Task: estimate the LDA result for a sheet of ordered CrICl₀.₅Br₁.₅.
Answer: directionally averaged hole effective mass (harmonic mean) 6.198 m_e and maximum local spin moment 3.203 Bohr magnetons

Q: What does LAK give for zirconium carbosulfide MAX phase?
A: The density of electronic states g(E) within roughly 0.4 eV on either side of the Fermi level is 0.243 states/eV per atom.

Q: What does GGA-PBE give for a (11-20)-oriented cesium hexafluoroantimonate surface (R-3, rhombohedral) (3.8-Å-thick slab)?
A: The computed band-gap energy is 5.72 eV.

Task: estimate the GGA-PBE result for a (11-20)-oriented ordered In₀.₅Ga₀.₅Sb surface (P3m1, trigonal) (4.5-Å-thick slab) (remark: doubtful: it includes the strain energy of another functional's geometry).
Answer: surface energy γ 0.31 J m-2